HSE run on monoclinic CdZn5STe3Se2 in Cm, No. 8 finished: maximum zone-centre vibrational frequency of the computational cell = 295.6 1/cm, mixing energy relative to CdZn5SSe5 and CdZn5STe5 in the Cm structure = 14.31 meV atom⁻¹
PET-MAD-S 1.6 (machine-learned potential) run on cubic K2NaIrH6 in Fm-3m, No. 225 finished: polycrystalline longitudinal sound velocity = 3.904 km s⁻¹, transverse elastic wave velocity in the polycrystal = 2.268 km s⁻¹, Debye temperature ΘD from the average sound velocity = 318.3 K
GGA-PBEsol run on orthorhombic AgCu2PS4 in Pmn2_1, No. 31, +0.8% strain applied along the [010] axis (remark: without LO-TO splitting) finished: highest phonon wavenumber at q = 0 (without LO–TO splitting) = 491 1/cm
HSEsol run on tetragonal MgPt in P4/mmm, No. 123 finished: lowest zone-centre optic mode frequency (negative when imaginary) = 248.3 1/cm
DFT-LDA run on cubic MgZrPdAg in F-43m, No. 216 finished: E_f = -0.44 eV/atom
HLE17 run on orthorhombic InGaAl2P4 in Amm2, No. 38 finished: theoretical Eg (direct) = 1.925 eV
HSE run on cubic La3YO in Pm-3m, No. 221, external pressure of 2 GPa finished: V/N = 27.1 A^3/atom
PET-MAD-S 1.6 (machine-learned potential) run on rhombohedral Al5As4Sb in R3m, No. 160 finished: lowest zone-centre optic mode frequency (negative when imaginary) = 45.63 1/cm
SevenNet-l3i5 (machine-learned potential) run on tetragonal W4Rh in I4/m, No. 87 finished: E_f = 0.06 eV/atom
SevenNet-l3i5 (machine-learned potential) run on tetragonal TiNbC in I4_1md, No. 109 finished: lowest zone-centre optic mode frequency (negative when imaginary) = 149.8 1/cm
r²SCAN run on rhombohedral Ga4AlN5 in R3m, No. 160 finished: E_f = -0.84 eV/atom
HSE run on tetragonal Ti2NiGa in P4/mmm, No. 123 finished: lowest zone-centre optic mode frequency (negative when imaginary) = 121.7 1/cm
r²SCAN run on BaAlSb2O8 in P-3m1 (remark: without LO-TO splitting) finished: highest phonon wavenumber at q = 0 (without LO–TO splitting) = 877 1/cm
r2SCAN+SOC run on monoclinic HfZr2N in C2, No. 5 finished: V/N = 18.0 A^3/atom
r²SCAN run on monoclinic WTiSiGe3 in C2, No. 5 finished: cell length a = 4.831 angstrom, b lattice parameter = 8.684 angstrom, c lattice constant = 4.938 angstrom, crystallographic density Dx = 8.773 g/cm³, average distance from each atom to its closest neighbor = 2.550 angstrom, conventional unit cell angle β = 119.2 °
r²SCAN run on orthorhombic MgAg2SiSe4 in Pmn2_1, No. 31 finished: electron band mass = 0.17 m₀